Simulation summary

Crystal; Space group; System; measured; Functional; Remark; Result
tetragonal Pb3ZnO4; P4/mmm; -; -; rVV10; -; volume per atom 18 Å^3/atom
cubic strontium titanium oxide; -; at p = 3 GPa; "SrTiO3 (cubic perovskite, Pm-3m) at ambient pressure: density = 5.18 g/cm³ (298 K); SrTiO3 (perovskite, Pm-3m) at ambient pressure: a = 3.905 Å (298 K)"; PBE; -; "unit cell dimension a 3.919 angstrom; D_calc 5.062 g/cm^3; mean nearest-neighbor separation 2.122 angstrom; average distance from the Ti site to its 6 nearest neighbors 1.959 angstrom"
KLaCo2O6; P4/mmm; -; -; PBEsol; -; "unit cell dimension a 5.381 angstrom; c-axis lattice parameter 3.722 angstrom; D_calc 6.036 g/cm^3; mean nearest-neighbor separation 2.033 angstrom"
cubic Al3InP4; P-43m; fixed InGa3P4 cell; -; PBEsol; -; "mean nearest-neighbor separation 2.387 angstrom; average distance from the Al site to its 4 nearest neighbors 2.370 angstrom"
monoclinic InGaAl2P4; Pm; -; -; PBE; doubtful: the cell isn't fully relaxed; volume per atom 22 Å^3/atom
orthorhombic AlB7N8; Pmm2; at p = 3 GPa; -; PBE+D3(BJ); -; volume per atom 9 Å^3/atom
tetragonal Cs2Sn2Cl3Br3; P-4m2; -; -; PET-OMAD-S (machine-learned potential); without LO-TO splitting; ω_max(Γ) 200 1/cm
NbRu2IrO8; Cmm2; +1% uniaxial strain along [001]; -; PBE; -; electronic density of states near the Fermi level (within about 0.4 eV) 0.466 states/eV per atom